With B3LYP-D4/C-PCM, we obtain for the second transition state in the aqueous oxidation of the Si-H bond of SiH2(OH)-H by peracetic acid (3 further explicit waters, etchant at 1 mol/L, multistep oxidation; at this point: 2 H transfers) a Si-H distance (bond to the leaving group) of 1.492 Å and a magnitude of the imaginary frequency of 294 cm-1. Calculations on the reaction Cu(P(CH3)3)(acac)* → Cu(P(CH3)3)* + acac* on Al-terminated θ-CuAl2(001) precovered with 5.5 CH3 per nm² (1.83 nm² cell, acac: acetylacetonate) with optB88-vdW//rev-vdW-DF2 (remark: the same calculation in rev-vdW-DF2 missed its lab check on clean surfaces' barriers; the surface itself rearranges; the layer rearranges into a higher form than its reference, and a lower one may exist; it may split as it lands; only an estimate, as no saddle converged) yield an activation barrier from the adsorbed reactant of 0.09 eV. With HSE06 ΔSCF on r²SCAN geometries, we obtain for La on Zr's site next to Ti on Zr's site in monoclinic ZrO2 in P21/c (charge -1, atom: Ti with 6 O at 1.81 to 2.16 Å, part of the defect) (remark: such values missed their lab check, which had only other elements) a core-level Ti 2p binding-energy shift (relative to Ti on Zr's site at charge 0) of -0.30 eV. Calculations on SiF4 adsorbed on Si(110), with one H on each top Si atom (coverage 0.80 per nm², intact) with ωB97M-V//r²SCAN+rVV10 (remark: not checked against measurements) yield an adsorption energy (negative if bound) of -0.20 eV. Calculations on a complex of aluminum incorporated on the silicon sublattice and fluorine incorporated on the oxygen sublattice in sinoite (Si2N2O) (in its lowest form at each charge) with HSE06 (remark: not checked against measurements) yield a lowest principal value of the elastic dipole (positive if it expands the crystal) (charge 0) of 3.2 eV, a middle principal value of the elastic dipole (positive if it expands the crystal) (charge 0) of 6.5 eV and a highest principal value of the elastic dipole (positive if it expands the crystal) (charge 0) of 7.4 eV. Calculations on the second transition state in the aqueous acid hydrolysis of the Si-N bond of SiF3-N(CH3)SiH3 (a cluster model of SiCN) by H3O⁺ (3 further explicit waters, etchant at 1 mol/L, associative path; at this point: H transfer) with B3LYP-D4/C-PCM yield a Si-N distance (bond to the leaving group) of 1.779 Å and a magnitude of the imaginary frequency of 934 cm-1. Calculations on the band of the Ge-N stretch of N bonded to two C and Ge (mixed with the motion of the slab's own bonds; the lower in wavenumber of 2 such; one mode per cell) at the reacting site after the step Hf(NEtMe)4 → Hf(NEtMe)3* + NEtMe* on clean Ge(100)-p(2×2) with buckled dimers (1.3 nm² cell) with rev-vdW-DF2 (remark: not checked against measurements; the product may have lower forms) yield an infrared intensity (per cell, field normal to the surface) of 1.2 km/mol. With r2SCAN, we obtain for GeTe in R3m (polar rhombohedral structure, in compression along [0001], other stresses relaxed) (remark: past the first instability in r2SCAN) a transverse strain (along [2-1-10], at 20% compressive strain) of 6.0 %, a transverse strain (along [2-1-10], at 22% compressive strain) of 6.9 %, a transverse strain (along [2-1-10], at 24% compressive strain) of 7.8 %, a transverse strain (along [2-1-10], at 26% compressive strain) of 8.8 %, a transverse strain (along [2-1-10], at 28% compressive strain) of 9.8 % and a transverse strain (along [2-1-10], at 30% compressive strain) of 10.9 %. Calculations on Ni migration by the interstitial mechanism in Ti2CN in I41/amd (an ordered alloy) with r2SCAN yield a Bader charge of Ni (at the transition state) of 0.09 e, a magnetic moment of Ni (at the transition state) of 0 μB, a relaxation volume (at the transition state) of 17.1 Å³, a shortest Ni-N distance (at the transition state) of 1.76 Å, a shortest Ni-C distance (at the transition state) of 1.82 Å and a shortest Ni-Ti distance (at the transition state) of 1.94 Å. With rev-vdW-DF2, we obtain for N(ads) on Mo(110) with 2.3 C5H4Et(ads) per nm² already present (1.75 nm² cell) (remark: this method missed its lab check on clean surfaces; the clean surface's cell may differ in width) a change in adsorption energy from the clean surface (positive if weaker) of 0.03 eV. Calculations on an I atom (in I3Ti; bonded to Ti, and to 3 W of the surface; one of 2 alike) of reacted TiI4 (split into I3Ti (on W) and I (on W)) on bare W(110) surface (coverage 0.88 per nm²) with r²SCAN ΔSCF on r²SCAN+rVV10 geometries (remark: its lab check passed, but had no case like this; other products may be lower) yield a core-level I 3d5/2 binding energy (from the Fermi level, calibrated to one measured line) of 620.46 eV. Calculations on the reaction O-GaCl2* + H2O → O-GaCl(OH)* + HCl (co-reactant's ligand exchange; following O-H* + GaCl3 → O-GaCl2* + HCl; the grafted Ga is bonded to one O and one OH of the surface) on hydroxylated rutile SnO2(110), with 4.7 terminal OH and 4.7 bridging OH per nm² (1.29 nm² cell) with transition-state theory on HSE06-D3(BJ)//r²SCAN+rVV10 (remark: r2SCAN+rVV10 missed its lab check on barriers; sensitive to the slab's thickness; the products lie above the transition state) yield a log10 of the rate of crossing the barrier in s⁻¹ (from the gas at 1 Torr, per free site, 100 °C) of -0.6, a log10 of the rate of crossing the barrier in s⁻¹ (from the gas at 1 Torr, per free site, 200 °C) of 0.0, a log10 of the rate of crossing the barrier in s⁻¹ (from the gas at 1 Torr, per free site, 300 °C) of 0.4, a log10 of the rate of crossing the barrier in s⁻¹ (from the gas at 1 Torr, per free site, 400 °C) of 0.7, a log10 of the rate constant of crossing the barrier in s⁻¹ (from the adsorbed state, 100 °C) of 0.3 and a log10 of the rate constant of crossing the barrier in s⁻¹ (from the adsorbed state, 200 °C) of 3.0. With r²SCAN with HSE06 band edges, we obtain for interstitial B in MgZn3Se4 in P-43m (an ordered alloy, in the growth that favours it most, with chemical potentials relative to the elements of 0 eV for B) (remark: a lower state may be missing; an unsure finite-size correction; not checked against measurements) a formation energy with Fermi level at valence band top (charge +3) of 0.52 eV. With PBEsol on HSE06 geometries, we obtain for a complex of aluminum incorporated on the gallium sublattice and a fluorine interstitial defect in GaN (charge 0, spin 1/2, about Cs symmetry) (remark: this charge is never the stable one) a net spin on all the Al atoms of 0.00 electrons, a net spin on all the F atoms of 0.09 electrons, a net spin on all the Ga atoms of 0.01 electrons and a net spin on all the N atoms of 0.90 electrons. With PBEsol on rescaled r²SCAN geometries, we obtain for an extra H atom in amorphous Ti47N33O20 (in one cell, at the most stable site, with nearby atoms Ti 1.80, Ti 1.82, Ti 1.93 Å away, without zero-point energy) (remark: not checked against measurements; a learned potential made the glass) a solution energy at the most stable site (per atom, from H2 gas) of -0.52 eV. With r2SCAN, we obtain for an O atom (neighbours Ga at 1.86 Å (which has 5 O), Ga at 1.88 Å (5 O), Zn at 1.94 Å (4 O), Zn at 2.45 Å (4 O); 2.51 Å from the defect) at interstitial H (charge -1; as H on metal; nearest metals Zn at 1.7 Å, Ga at 1.8 Å, Zn at 3.1 Å, Zn at 3.2 Å and Ga at 3.2 Å) in a-Ga-Zn-O (cation ratio Ga:Zn = 1:1) (remark: such values missed their lab check; a learned potential made the glass; usually not the lowest form at this charge; the sign means little, as η is near 1) a quadrupole coupling C_Q of ¹⁷O of -3.17 MHz and a field-gradient asymmetry η of 0.97.